Calculated properties

An O atom (bonded to 3 In and 1 Zn; 3.32 Å from the defect) at an O vacancy holding two H (charge 0; as two H on metals; the missing O was bonded to 2 In and 2 Ga; nearest metals Ga at 1.8 Å, In at 2.1 Å, Ga at 2.4 Å, In at 2.5 Å and In at 3.6 Å) in melt-quenched amorphous InGaZnO4 (quench rate 270 K/ps) was studied in HSE06 on r2SCAN geometries (remark: such values missed their lab check; a learned potential made the glass), where its quadrupole coupling C_Q of ¹⁷O equals 1.84 MHz.